Li2Ba2AsP (Pmmn), (101) surface, slab: large; the study of adsorption in HSE06 (starting from r2SCAN's structures); adsorption energy of CO by HSE06: -0.54 eV
monoclinic AgAlGeS4(010) surface (#7); the study of adsorption in HSE06 (starting from r2SCAN's structures); adsorption energy of CO by HSE06: -0.48 eV
tetragonal CuFeS2(001) surface (#115), slab: large; the study of adsorption in HSE06 (starting from r2SCAN's structures); adsorption energy of CO by HSE06: 0.19 eV
monoclinic AgInHfS4(001) surface (#10); the study of adsorption in HSE06 (starting from r2SCAN+rVV10's structures); adsorption energy of CO by HSE06: -0.65 eV
hexagonal Mo3Au2N2(0001) surface (#194); the study of adsorption in HSE06 (starting from r2SCAN's structures); adsorption energy of CO by HSE06: -0.23 eV
tetragonal BiCuBr4(102) surface (#91), slab: large; the study of adsorption in HSE06 (starting from r2SCAN's structures); adsorption energy of CO by HSE06: -0.67 eV
trigonal AgScZrTiTe6(0001) surface (#149); the study of adsorption in HSE06 (starting from r2SCAN's structures); adsorption energy of CO by HSE06: -0.58 eV
ordered inverse spinel Mg2MnO4(110) surface, slab: large; the study of adsorption in HSE06 (starting from r2SCAN's structures); adsorption energy of CO by HSE06: -0.25 eV
orthorhombic SrCa2GeI2(010) surface (#70), slab: large; the study of adsorption in HSE06 (starting from r2SCAN+rVV10's structures); adsorption energy of CO by HSE06: -0.61 eV
CoGa2S4 (I-4), (100) surface, slab: large; the study of adsorption in HSE06 (starting from r2SCAN+rVV10's structures); adsorption energy of CO by HSE06: -0.77 eV
orthorhombic Ba4Pd2TiO8(001) surface (#71), slab: large; the study of adsorption in HSE06 (starting from r2SCAN's structures); adsorption energy of CO by HSE06: -0.40 eV
triclinic CuInZr2S6(001) surface (#2), slab: large; the study of adsorption in HSE06 (starting from r2SCAN's structures); adsorption energy of CO by HSE06: -0.84 eV